DFT-r2SCAN predicts that K₂HgTe₂ (No. 12) has a volume of 44.0 Å³ per atom.
DFT-PBEsol predicts that Si₄CSn₃ (No. 8) has a density of states within about 0.4 eV of the Fermi level of 0.173 states/eV per atom.
EAM (force field) predicts that ZrTi₂Co₃Cu₆ (No. 69) (remark: doubtful: it relaxed to a cell whose proportions differ from the given one's by over 8%) has a highest zone-centre vibration of the computed cell of 312.6 cm⁻¹ and an energy of mixing from ZrCoCu2 and TiCoCu2 in the I4/mmm structure of -6.042 meV/atom.
DFT-PBEsol predicts that Ba₆HfO₈ (No. 225) has an energy of formation of -2.89 eV per atom.
OFR2 predicts that a neutral missing Sb atom (5-fold site) in Sr₂MgPd₄Sb₃ (No. 115) (30-atom cell) has a density of states within about 0.4 eV of the Fermi level of 0.428 states/eV per atom.
DFT-r2SCAN gives the (112̄0) facet of AISe (No. 166) (9.9 Å film) a work function of 4.88 eV.
r²SCAN+rVV10 predicts that a substitutional Au impurity at the Ni site in ZrNi₄In (No. 216) (1 in 16) has a substitution energy of 0.47 eV.
r²SCAN+D3(BJ) predicts that Nb₉TeSe₅ (No. 42) (remark: doubtful: the average over energy may be far from the value at the Fermi level itself, and can even change the other way) has a density of states within about 0.4 eV of the Fermi level of 0.499 states/eV per atom.
DFT-PBEsol gives a neutral Ba vacancy in BaSr2S3 (P-3m1) (24-atom cell, from the pure elements) a defect formation energy of 7.31 eV.
DFT-r2SCAN gives the (10-10) surface of Ba5Ca (P-62m) (19.1 Å film) (remark: doubtful: the cells may differ in a second way, such as a distortion that only some of them made, so their differences needn't come from the stated change) a surface energy of 0.36 J/m².
SevenNet-l3i5 (machine-learned potential) gives SrSnF₆ (No. 225) a bulk modulus of 46 GPa.
DFT-r2SCAN gives a substitutional Hf impurity at the Y site in Y₂ScTe₂ (No. 127) (1 in 12) a substitution energy of 1.72 eV.
Hartree-Fock gives Ta substituting for Sn in chalcopyrite CdSnP2 (I-42d) (1 in 8) a net spin moment of the cell of 1 μB and a largest spin moment on one atom of 0.781 μB.
DFT-PBEsol predicts that a neutral missing Na atom in CsNa₂Bi (No. 166) (32-atom cell, from the pure elements) has a defect formation energy of 1.06 eV.
DFT-PBEsol gives the (101̄0) facet of Na₃Sr₃Sb₂Bi (No. 189) (21.3 Å film) an electron affinity of 2.40 eV.
DFT-PBEsol predicts that a substitutional Zn impurity at the Au site (site 2 of 4) in Pt₂PdAu₉ (No. 123) (1 in 18) has a density of states within about 0.4 eV of the Fermi level of 0.386 states/eV per atom.
DFT-HSE06 gives a neutral Ta-on-Ni antisite in TaNi (No. 123) (32-atom cell, Ni-rich) (remark: doubtful: it includes the strain energy of another functional's geometry) a defect formation energy of 1.50 eV.
DFT-PBEsol gives a substitutional S impurity at the Se site (next to 4 Zn) in ordered Cd₀.₂₅Zn₀.₇₅Se (No. 115) (1 in 16) a substitution energy of -0.23 eV.
MACE-MPA-0 (machine-learned potential) gives Cd substituting for Al in RuCu3Al8 (Pm-3m) (1 in 32) a substitution energy of 0.97 eV.
optPBE-vdW gives the (100) facet of LiNbWO₆ (No. 113) (4.7 Å film) an ionization potential of 7.97 eV.
r²SCAN+rVV10 gives a substitutional Ag impurity at the As site in luzonite Cu₃AsS₄ (1 in 4) a density of states within about 0.4 eV of the Fermi level of 0.410 states/eV per atom.
MACE-MPA-0 (machine-learned potential) predicts that the (112̄0) facet of CuCoS₂ (No. 166) (14.9 Å film) has a surface energy of 0.69 J/m².
DFT-r2SCAN gives Ca₂ScPt₇P₃ (No. 119) a lattice constant a of 4.039 Å and a lattice constant c of 27.15 Å.
DFT-HSE06 gives the (010) surface of Ag2CdSiS3Te (Cm) (7.9 Å film) an electron affinity of 3.89 eV.
DFT (LDA) predicts that neutral interstitial Li in ordered Si₀.₅Ge₀.₃Sn₀.₂ (No. 44) (30-atom cell, from the pure elements) (remark: doubtful) has a defect formation energy of -0.13 eV.
DFT-PBEsol gives FeCo₅Pd (No. 160) a lowest optical phonon at the zone centre (negative if imaginary) of 52.26 cm⁻¹.
HISS+SOC gives the (112̄0) facet of HgP₂ (No. 8) (6.7 Å film) (remark: doubtful: so small a gap may close between the k-points) a theoretical band gap of 0.04 eV.
DFT-HSE06 predicts that Y₂ScInN₄ (No. 25) has a volume of 13.3 Å³ per atom.
WC gives the (110) facet of TiNb (No. 123) (14.5 Å film) (remark: doubtful: it includes the strain energy of another functional's geometry) a surface energy of 2.15 J/m².
PBEsol+DMFT predicts that a freestanding sheet of NiBi₂F₈ (No. 12) (2 layers) (remark: not the ground state) has a largest lasting moment of a d shell in the paramagnet of 1.943 μB and a largest instantaneous moment of a d shell of 1.958 μB.
DFT-PBEsol gives Sc₈Sn₃GeSe₄ (No. 166) a density of states within about 0.4 eV of the Fermi level of 0.430 states/eV per atom and an energy of mixing from Sc2GeSe and Sc2SnSe in the R-3m structure of 16.04 meV/atom.
DFT-r2SCAN gives a neutral missing In atom (next to 5 In and 6 Pd) in PdIn (No. 12) (30-atom cell) a density of states within about 0.4 eV of the Fermi level of 0.379 states/eV per atom.